{"formula": "2H-ScCuO2", "case": "O-site N (N_{O})", "xc": "r²SCAN with HSE06 band edges", "remark": "further charges may be stable", "ZPL position for electron capture by a center of charge 0 [eV]": 2.86, "d_FC (electron capture, initial charge state 0) [eV]": 0.46, "mean phonon energy of the q → q − 1 electron-capture transition with q = 0 [meV]": 69, "S (Huang–Rhys, lower bound) for e⁻ capture at q = 0": 6.7, "classical electron capture barrier for charge state 0 [eV]": 3.11, "luminescence band maximum for radiative capture of an electron by the defect with charge 0 [eV]": 2.40}
{"formula": "ordered Hf0.875Zr0.125O2", "sg": "#2", "case": "O-site N (N_{O}), 2i position, fractional coordinates 0.39, 0.85, 0.98", "xc": "DFT-HSE06", "remark": "further charges may be stable", "(+3/+1) defect level above the top of the valence band [eV]": 1.29, "(+3/+1) defect level below the bottom of the conduction band [eV]": 4.29, "(+1/-1) defect level above the top of the valence band [eV]": 1.51, "(+1/-1) defect level below the bottom of the conduction band [eV]": 4.08}
{"formula": "CdHgSeS", "sg": "#160", "case": "Hg-site Li (Li_{Hg})", "xc": "DFT-HSE06", "(0/-1) defect level above the top of the valence band [eV]": 0.03, "(0/-1) defect level below the bottom of the conduction band [eV]": 0.66}
{"formula": "C2H2F3KO4S (100) surface", "sg": "#14", "case": "top layer F, then F and H, from the bulk band edges", "xc": "DFT-HSE06", "IP [eV]": 8.04}
{"formula": "AuAsO4", "sg": "C2/c", "case": "Cr on As's site", "xc": "r²SCAN with HSE06 band edges", "N_unpaired (q = +1)": 0.00, "N_unpaired (q = 0)": 1, "N_unpaired (q = -1)": 0.00}
{"formula": "GaAs", "case": "As-vacancy-assisted migration of As-site S, q=+2", "xc": "RPA+ on HSE06's orbitals", "remark": "The guest and the vacancy have formal charges of one sign, so they may repel, and be kept together only by the definition; The program warned of gap_may_close; this method missed its lab check", "3D migration barrier [eV]": 2.33}
{"formula": "RuZrCaO6 (0001) surface", "sg": "#163", "case": "top layer 3 O, then ZrRu", "xc": "DFT-r2SCAN", "work function φ [eV]": 7.33}
{"formula": "Au", "case": "Au-vacancy-assisted migration of Au-site Pt", "measured": "Au (Fm-3m): activation energy of diffusion = 201 kJ/mol (for Pt, dilute)", "xc": "DFT-r2SCAN", "3D migration barrier [eV]": 1.06, "maximum E_saddle among steps that move the dopant [eV]": 1.06, "Q (diffusion) [eV]": 1.52, "E_form(vacancy) [eV]": 0.46, "solute-vacancy binding energy (positive when binding is favorable) [eV]": 0.01}
{"formula": "DyMoO4Cl", "sg": "C2/m", "case": "Zr on Dy's site, in the growth that favours it most", "xc": "r²SCAN with HSE06 band edges", "remark": "further charges may be stable", "defect formation energy ΔH_D,q (q = +1, E_F = E_V) [eV]": -1.58, "defect formation energy ΔH_D,q (q = 0, E_F = E_V) [eV]": 0.80}
{"formula": "Cs3SbS4·H2O (010) surface", "sg": "#14", "case": "top layer a half layer of S, then Cs, Cs, H, Cs, HO, 3 S, Sb, Sb, 3 S, HO, Cs, H, Cs, Cs and 2 S, from the bulk band edges", "xc": "DFT-HSE06", "IP [eV]": 5.71}
{"formula": "HfO2", "sg": "Pca21", "case": "F on O's site next to Zr on Hf's site", "xc": "DFT-r2SCAN", "(+1/0) defect level above the top of the valence band [eV]": 4.49}
{"formula": "KH3S2O8 (010) surface", "sg": "#14", "case": "top layer 2 O, then a half layer of K and S, from the bulk band edges", "xc": "DFT-HSE06", "IP [eV]": 8.44}